DFT results

Crystal; Symmetry; Case; Functional; AMSET input static dielectric constant ε0; Effective polar optical phonon energy [meV]
BeZnSn2As4; I-4; temperature: 300, bands: hse06, carriers: electrons, doping: 19; phonons at Γ and the response to a field (r2SCAN); 14.4; 28
Al4SnSb2Te; I-42m; -; phonons at Γ and the response to a field (r2SCAN+rVV10); 12.4; 35
PbCu2O2; C2/c; temperature: 900, bands: hse06, carriers: holes, doping: 19; phonons at Γ and the response to a field (r2SCAN); 16.6; 22
NaSb3O4Cl2; Amm2; -; phonons at Γ and the response to a field (r2SCAN+rVV10); 25.9; 41